{"compound": "Hf8InGaC4Te2", "space_group": "Imm2", "method": "DFT (PBEsol)", "volume [Å³ per atom]": 17}